DFT results

[r²SCAN] ZnTl2SnAs4 in I-42m: density = 6.646 g/cm³, mean distance to the nearest neighbour = 2.557 Å, lattice constant a = 6.046 Å, lattice constant c = 12.20 Å, mean distance from the Tl site to its 4 nearest neighbours = 2.694 Å
[PET-OMat-S (machine-learned potential)] Zr6GaSi in Pm-3: lowest optical phonon at the zone centre (negative if imaginary) = 97.77 cm⁻¹
[PET-OMat-S (machine-learned potential)] MgHg3ZnTe5 in R3m, No. 160, under an applied pressure of 4.5 GPa (remark: without LO-TO splitting): highest zone-center phonon frequency = 289 cm⁻¹
[GGA-PBEsol] zinc-blende mercury telluride, under an applied pressure of 2 GPa (remark: doubtful): mean lattice thermal conductivity at 300 K = 1.007 W/(m K), mean lattice thermal conductivity at 300 K with a single isotope of each element = 1.010 W/(m K) [lab value: HgTe (F-43m) at ambient pressure: thermal conductivity 0.02 W/(cm K)]
[r²SCAN] LiNa2SbSeS3 in Cm, No. 8: mean electron effective mass = 0.84 electron masses
[GGA-PBEsol] InGa3Al2P6 in Pmm2: volume = 21 Å³ per atom
[PBEsol+D3(BJ)] Cd2ZnSeTe2 in Cmc2_1, No. 36: hole mass (harmonic mean over directions) = 0.225 m_e
[HISS] Zr5Ta in P-62m, No. 189 (remark: without LO-TO splitting): highest zone-center phonon frequency = 224 cm⁻¹
[rVV10] AlGaSSe2 in R3m, No. 160: bulk modulus = 40 GPa
[GGA-PBEsol] Ba2SrSO6 in Fm-3m, No. 225: theoretical smallest direct gap = 3.591 eV
[GGA-PBEsol] MgZn4S4Te in P1, No. 1: volume = 21 Å³ per atom
[EV93] ordered Al0.25Ga0.75S in C2, No. 5: mean electronic relative permittivity = 7.188, long-wavelength refractive index (mean over directions) = 2.681
[LDA] SrAg2Se2 in P-3m1: formation energy = -0.9 eV per atom
[GGA-PBEsol] thallium cobalt trichloride in P6_3/mmc, No. 194, -0.8% isotropic strain within the (10-10) plane: density of states within about 0.2 eV of the Fermi level = 0.891 states/eV per atom, spin polarisation near the Fermi level = -84.99 %, largest spin moment on one atom = 2.424 μB, energy relative to the unstrained cell = 0.534 meV/atom, mean in-plane stress, positive in tension = -0.439 GPa
[LDA] CaMgAsCl in R-3m, No. 166, under an applied pressure of 3 GPa (remark: without LO-TO splitting): highest zone-center phonon frequency = 311 cm⁻¹
[GGA-PBEsol] FrLiCuPo2 in I-4m2: density of states within about 0.4 eV of the Fermi level = 0.465 states/eV per atom, highest zone-centre vibration of the computed cell = 356.8 cm⁻¹
[r²SCAN] MgZnHfTiN4 in P2/m: shortest distance from Hf to its first shell of neighbours = 2.172 Å, longest distance from Hf to its first shell of neighbours = 2.173 Å
[HSE06] NbPt in Pmma, +5.4% shear strain between [010] and [001]: lowest optical phonon at the zone centre (negative if imaginary) = 85.87 cm⁻¹
[r²SCAN] Li2Sc2STe3 in C2, No. 5: lowest optical phonon at the zone centre (negative if imaginary) = 52.05 cm⁻¹, mean electronic relative permittivity = 5.278, long-wavelength refractive index (mean over directions) = 2.297
[r²SCAN] Ru2AlGa in P4/mmm: density of states within about 0.2 eV of the Fermi level = 0.795 states/eV per atom, mean Fermi velocity = 4.874 10⁵ m/s
[GGA-PBEsol] Ba2MgS3 in P-3m1, No. 164: bulk modulus = 53 GPa
[GGA-PBEsol] RbTaF3 in Pm-3m, No. 221: volume = 16 Å³ per atom
[LDA] GaCl2I in P-1, at 2 GPa: theoretical band gap = 2.8 eV
[WC+SOC] tetragonal YC2 in I4/mmm, +2% biaxial strain in the (001) plane, other dimensions held: density of states within about 0.2 eV of the Fermi level = 0.267 states/eV per atom, mean Fermi velocity = 9.060 10⁵ m/s
[r²SCAN] Fr2CsK3I6 in C2/m, No. 12: volume = 52 Å³ per atom
[r²SCAN] AgCuHgGeSe4 in I-4, No. 82, +1% (100) biaxial strain, out-of-plane dimension fixed (remark: without LO-TO splitting): highest zone-center phonon frequency = 253 cm⁻¹
[TASK] MgGePAs in I212121, on the lattice of MgSnPAs: theoretical smallest direct gap = 1.648 eV
[HSE06] GeSi3 in I-42d, -1.5% uniaxial strain along [100]: theoretical band gap = 0.9 eV
[GGA-PBEsol] Mo3Al5 in Cmmm, No. 65: volume = 15 Å³ per atom
[DD-RSH-CAM] BiCuO2 in P6_3/mmc, No. 194, same cell size and shape as YCuO2: theoretical band gap = 2.0 eV
[GGA-PBEsol] RbSc2Cl7 in Cmmm, No. 65: formation energy = -2.1 eV per atom
[GGA-PBEsol] Ta2Au in I4/mcm, on the lattice of Zr2Au: density of states within about 0.2 eV of the Fermi level = 0.974 states/eV per atom, Drude plasma energy (mean over directions) = 3.306 eV, Drude plasma energy (in the basal plane) = 2.780 eV, Drude plasma energy (along c) = 4.164 eV, resistivity times mean free path, ρλ (mean over directions) = 16.42 10⁻¹⁶ Ω m², resistivity times mean free path, ρλ (in the basal plane) = 21.55 10⁻¹⁶ Ω m²